{"compound": "In-Ga-Zn oxide (amorphous, 5:1:6 metal atomic ratio)", "system": "Zn atom (neighbours O at 1.90, 1.93, 2.06 and 2.33 Å; H at 1.99 Å; nearest metal Zn at 2.89 Å; 1.99 Å from the defect) at interstitial H (charge 0; as H on metal; nearest metals Zn at 1.7 Å, Zn at 2.0 Å, Zn at 2.5 Å, In at 2.6 Å and Zn at 3.0 Å)", "method": "r²SCAN", "remark": "a learned potential made the glass; the structure isn't a minimum in HSE06; the isotropic part lacks core polarization; this form is never the stable one in HSE06", "⁶⁷Zn Fermi contact coupling constant [MHz]": -24.2, "smallest-magnitude ⁶⁷Zn A-tensor principal component [MHz]": -18.5, "⁶⁷Zn hyperfine tensor eigenvalue of second-largest magnitude [MHz]": -23.1, "principal ⁶⁷Zn HFCC (largest in magnitude) [MHz]": -31.0}
{"compound": "(0001) surface of fluorinated α-Al2O3, 15.3 F atoms/nm²", "system": "reaction Al* + 3 F* + 2 SiI4(g) → Al vacancy + AlFI2(g) + 2 SiFI3(g) at a top Al atom (originally bonded to 3 O and 3 F), simulation cell with a 1.37 nm² cross-section parallel to the surface", "method": "r²SCAN+rVV10", "remark": "this method missed its lab check on which materials etch", "overall reaction energy, normalized per atom removed [eV]": 4.36}
{"compound": "4H-SiC", "system": "Mg-on-Si substitution (MgSi), at the k site of Si, total magnetic moment 1 μ_B for q = -1 and 0 μ_B for q = -2", "method": "r²SCAN", "remark": "such values missed their lab check", "emission bandwidth at 0 K for electron capture by a center of charge -1 [eV]": 0.39, "PL band width W(0 K) for hole capture by the -2 state [eV]": 0.28}
{"compound": "gas-phase OsH2 fragmenting into OsH and atomic hydrogen", "method": "B2GP-PLYP-D3(BJ)//ωB97X-D3(BJ)", "remark": "not checked against measurements", "D_0 [eV]": 2.72}
{"compound": "gas-phase electron-impact dissociative ionization e + SiH3 → SiH2⁺ + H + 2e", "method": "ωB97M-V//ωB97X-D3(BJ)", "remark": "not checked against measurements", "thermodynamic threshold energy at 0 K [eV]": 11.86}
{"compound": "TiBr on Si-terminated C54 TiSi2(111) with 8.8 preadsorbed Si atoms per nm²", "system": "1.36 nm² of surface per periodic cell", "method": "rev-vdW-DF2", "minimum adsorbate–surface Ti–Si distance [Å]": 2.46, "shortest Ti-Ti bond length at the adsorbate/surface interface [Å]": 3.20, "d(Ti–Br) in the adsorbate [Å]": 2.37}
{"compound": "AlN (wurtzite), B content 25% of cation sites", "system": "fully relaxed, single Al36B12N48 SQS", "method": "r²SCAN+rVV10", "remark": "this method missed its lab check", "electromechanical coupling coefficient k_t² [%]": 2.5}
{"compound": "GaN(10-10), with one NH2 on each top Ga and one H on each top N", "system": "C atom (in C6H6N; bonded to N and 2 C) of the adsorbed product of the step NH2* + aniline → NHPh* + NH3, coverage 1.01 per nm²", "method": "HSE06 ΔSCF on r²SCAN+rVV10 geometries", "remark": "its lab check passed, but had no case like this; the product may have lower forms", "C 1s binding energy (referenced to the vacuum level of the adsorbate-free surface, calibrated to one measured line) [eV]": 289.69}
{"compound": "lone Ru adatom on H/Si(110) with every first-layer Si atom bearing one H", "system": "surface reaction allowed", "method": "HSE06+D3(BJ)//r²SCAN+rVV10", "remark": "the same calculation in r2SCAN+rVV10 missed its lab check; it reacts with the surface, and a lower structure may well be missing", "single-atom adsorption strength relative to the gas-phase atom (higher = more strongly bound) [eV]": 3.98}
{"compound": "hydroxylated wz-ZnO(0001) (5.6 μ-OH nm⁻²)", "system": "F atom (bonded to Zn of the surface; accepting 2 H bonds from O) of reacted HF (split into F (on Zn) and H (on O)), adsorbate coverage of 0.92 per nm²", "method": "r²SCAN ΔSCF on r²SCAN+rVV10 geometries", "remark": "its lab check passed, but had no case like this; the slab has an unscreened polarization field; the slab's own field lowers the top's lines by roughly 0.2 eV against the substrate's; other products may be lower", "F 1s binding energy (referenced to the vacuum level of the adsorbate-free surface, calibrated to one measured line) [eV]": 686.86}
{"compound": "the reaction AlCpI2* → AlI2* + (Cp)* on Al-terminated Al3Ti(110)", "method": "optB88-vdW//rev-vdW-DF2", "remark": "the same calculation in rev-vdW-DF2 missed its lab check", "Ea from the adsorbed reactant [eV]": 0.44, "ETS relative to the gas-phase reactant [eV]": -1.97}
{"compound": "β-Si3N4(0001) with 6.0 NH2 and 6.0 NH per nm²", "system": "C atom (in C13H17HfO; bonded to 3 H and C; one of 2 alike) of the adsorbed product of the step N-H* + Hf(MeCp)2Me(OMe) → N-Hf(MeCp)2(OMe)* + CH4, coverage 0.67 per nm²", "method": "r²SCAN+rVV10", "remark": "the product may have lower forms", "interatomic distance between bonded C and H atoms [Å]": 1.09, "r(C-C) [Å]": 1.49, "vertical offset Δz from the highest non-H atom of the pre-adsorption surface [Å]": 4.0}
{"compound": "gas-phase dissociation BCl(NEt2)⁺ → BCl⁺ + NEt2", "method": "ωB97M-V//ωB97X-D3(BJ)", "remark": "not checked against measurements", "0 K dissociation energy [eV]": 7.48}
{"compound": "aqueous cleavage of the Si-O bond of SiH3-OSiH3 (a cluster model of hydrogen silsesquioxane) by acid hydrolysis with H3O⁺", "system": "explicit solvation by 3 further H2O, 1 mol dm⁻³ etchant, by an associative mechanism", "method": "ωB97M-V/SMD//B3LYP-D4", "remark": "this method missed its lab check; probably too high, as the hydronium must stay beside the bond", "gas-phase electronic contribution to ΔG‡ at 25 °C [kJ mol⁻¹]": -7.9, "continuum solvation contribution to ΔG‡ at 25 °C [kJ mol⁻¹]": 17.4, "ZPE contribution to ΔG‡ at 25 °C [kJ mol⁻¹]": 7.6, "thermal enthalpy term in the activation free energy at 25 °C [kJ mol⁻¹]": -4.6, "activation entropy term −TΔS‡ at 25 °C [kJ mol⁻¹]": 59.7}
{"compound": "In-Ga-Zn oxide (amorphous, 1:3:2 metal atomic ratio)", "system": "Ga atom (bonded to 4 O; 3.86 Å from the defect) at an O vacancy holding one H (charge +1; as H on metal; the missing O was bonded to 2 Ga and 1 Zn; nearest metals Ga at 1.7 Å, Zn at 1.9 Å, Ga at 2.1 Å, Ga at 2.9 Å and In at 3.5 Å)", "method": "r²SCAN", "remark": "not checked against measurements; a learned potential made the glass; without the cell's charged background, about 0.2 eV higher per unit of positive charge; with the core hole its sign may differ", "ΔEB(Ga 1s, initial state) with respect to the pristine-film Ga average [eV]": 0.14, "ΔEB(Ga 1s, initial state) with respect to the same site in the defect-free cell [eV]": -0.04}
{"compound": "fluorine incorporated in place of oxygen in an amorphous Ga-Zn-O network (Ga-to-Zn ratio of 5 to 1)", "system": "in place of an O atom that had three Ga nearest neighbors at 1.79, 1.88 and 1.91 Å", "method": "HSE06", "remark": "a learned potential made the glass; not checked against measurements; one site in one model", "energy change on filling the oxygen vacancy from ½F2 (charge 0 before and +1 after, Fermi level at the conduction band edge, negative if favourable) [eV]": -2.13}